Compound & Case & Method & Remark & Energy of the heaped or upright form less the flat-lying form [eV] \\
\hline
cluster of 4 Co atoms on the bare monoclinic ZrO$_{2}$($\bar{1}$11) surface & non-reacted adsorption configuration & HSE06+D3(BJ)//r2SCAN+rVV10 & the same calculation in r2SCAN+rVV10 missed its lab check & 0.54 \\
supported Zn cluster (4 atoms) on clean TiO$_{2}$(110) in the rutile structure & non-reacted adsorption configuration & HSE06+D3(BJ)//r2SCAN+rVV10 & the same calculation in r2SCAN+rVV10 missed its lab check; the program warned about an electronic state; depends on the slab's thickness; the flat form isn't level & 0.51 \\
Au_n (n = 3) on O-precovered W(110) (½ ML O in threefold hollows, 2×1 periodicity) & non-reacted adsorption configuration & RPBE & the same calculation in r2SCAN+rVV10 missed its lab check & 0.31 \\
a 6-atom Zn cluster on Mo(110) & unreacted with the surface & GGA-PBEsol & the same calculation in r2SCAN+rVV10 missed its lab check & 0.95 \\
a 4-atom Re cluster on bare GaN(10-10) & unreacted with the surface & r2SCAN+rVV10 & this method missed its lab check & 0.79 \\
a 5-atom Al cluster on bare RuO2(110) & unreacted with the surface & RPBE & the same calculation in r2SCAN+rVV10 missed its lab check; a larger cell may hold a lower, longer shape; rests on an intact structure that is metastable against reacting with the surface; the slab's magnetism may be an artefact; the flat form isn't level & 1.01 \\
a 3-atom Pd cluster on bare TiC(100) & unreacted with the surface & GGA-PBEsol & the same calculation in r2SCAN+rVV10 missed its lab check & 1.84 \\
clean TaC(100) surface with an adsorbed Mn_3 cluster & non-reacted adsorption configuration & r2SCAN+rVV10 & this method missed its lab check; its magnetic state differs between methods & 0.90 \\
Bi 3-mer on clean Ge(100) reconstructed p(2×2) with buckled dimers & non-reacted adsorption configuration & r2SCAN+rVV10 & this method missed its lab check; may include a change of the surface itself & 0.52 \\
Mg 6-mer on monolayer hexagonal BN & non-reacted adsorption configuration & rev-vdW-DF2 & the same calculation in r2SCAN+rVV10 missed its lab check; a larger cell may hold a lower, longer shape & -0.24 \\
cluster of 4 Ta atoms on Pt(111) & non-reacted adsorption configuration & r2SCAN+rVV10 & this method missed its lab check; rests on an intact structure that is metastable against reacting with the surface; the program warned about an electronic state & 1.13 \\
5-atom Al cluster on TiN(111) terminated by a complete F layer at the positions of the next N layer & non-reacted adsorption configuration & RPBE & the same calculation in r2SCAN+rVV10 missed its lab check; a lower flat form between the capping groups may have been missed; a larger cell may hold a lower, longer shape; rests on an intact structure that is metastable against reacting with the surface; an idealized termination & -0.03 \\
a 3-atom Zn cluster on monolayer WS2 & unreacted with the surface & GGA-PBEsol & the same calculation in r2SCAN+rVV10 missed its lab check; the heaped form may be barely stable, or a saddle & 0.65 \\
5-atom Nb nanocluster on adsorbate-free beta-Mo$_{2}$N(001) & non-reacted adsorption configuration & GGA-PBEsol & the same calculation in r2SCAN+rVV10 missed its lab check & -0.12 \\
cluster of 6 Sn atoms on a 4H-SiC(0001) surface whose top-layer Si atoms are each terminated by a single H & non-reacted adsorption configuration & rev-vdW-DF2 & the same calculation in r2SCAN+rVV10 missed its lab check & -1.57 \\
adsorbed Sb4 cluster on the basal plane of monolayer 1T-SnS$_{2}$ & non-reacted adsorption configuration & r2SCAN+rVV10 & this method missed its lab check; the flat form isn't level & -1.60 \\